* tetragonal magnesium fluoride, Mg-site Li: r2SCAN with HSE06 band edges (remark: further charges may be stable) ZPL of the conduction-band-to-defect transition (initial charge state 0) 6.58 eV, reorganization energy for electron capture by the q = 0 defect 2.07 eV, ⟨ħω⟩ (e⁻ capture, initial q = 0) 52 meV, lower bound on the HR factor for electron capture at charge 0 39.8, classical barrier for electron capture by multiphonon emission at a center of charge 0 2.47 eV, luminescence band maximum for radiative capture of an electron by the defect with charge 0 4.51 eV
* La3CuO2S3 (Pnma), (100) surface, ending in S over LaO, from the bulk band edges: HSE06 hybrid DFT ionization potential (IP) 5.19 eV
* Al2C3N6 (11-20) surface (#167), outermost layer CN4, subsurface 2 C, from the bulk band edges: r2SCAN meta-GGA ionization potential (IP) 7.69 eV
* antifluorite potassium hexachloroplatinate(IV) (#225), Cl-site O: HSE06 hybrid DFT charge-state transition level (1+/0) referenced to the VBM 0.31 eV, charge-state transition level (1+/0) under the CBM 2.76 eV, charge-state transition level (0/1-) referenced to the VBM 2.91 eV, charge-state transition level (0/1-) under the CBM 0.16 eV
* Y0.5Ca0.5PtGe2 (#71), random solid solution: r2SCAN meta-GGA volume 19.5 Å^3/atom
* beta-silicon nitride, O interstitial neighboring the H interstitial: HSE06 hybrid DFT defect magnetic moment μ in the q = +1 state 0 Bohr magnetons, defect magnetic moment μ in the q = -3 state 0 Bohr magnetons
* CrTeBr (#156): r2SCAN+rVV10 single-layer total magnetization 3 μB per formula unit, layer thickness between outermost atomic planes 3.08 angstrom, monolayer strain on release from the crystal -0.2 %, bulk layer spacing d 6.48 angstrom, distance of closest approach between atoms of different layers 4.04 angstrom
* L21 SnNi2Mg, isolated Mn solute atom: r2SCAN meta-GGA (remark: it replaces Mg) solution energy E_sol at solute saturation 0.29 eV, solute relaxation volume -2.2 Å³ per solute atom, solute magnetic moment 3.8 Bohr magnetons